DFT results

crystal & symmetry & method & result & experiment \\
\hline
NaEuPO4 & C2/m, #12 & r²SCAN & E_f -2.79 eV atom⁻¹ & - \\
tetragonal GeP & I4mm & r²SCAN & mass density 4.81 g/cm³; signed distance to the hull of all other phases (positive above) 102 meV per atom; crystal binding energy relative to isolated atoms 3.55 eV atom⁻¹; density of states at the Fermi energy 0.20 per eV per atom & density 4.9 g/cm³ (tetragonal high-pressure phase (distorted NaCl), quenched, X-ray density) \\
K2NiF4-type La2NiO4 & - & r2SCAN+U & mass density 7.04 g/cm³; signed distance to the hull of all other phases (positive above) 16 meV per atom & La2NiO4 (Fmmm): density 7.02 g/cm³ (powder, 298 K, from literature cell parameters, X-ray density) \\
Li6Al3As & P-3m1, #164 & GGA-PBE & calculated band gap 0.00 eV & - \\